DFT results

According to r2SCAN+rVV10, Ca2ThF6 [P63/mmc] has a theoretical electronic band gap of 1.03 eV.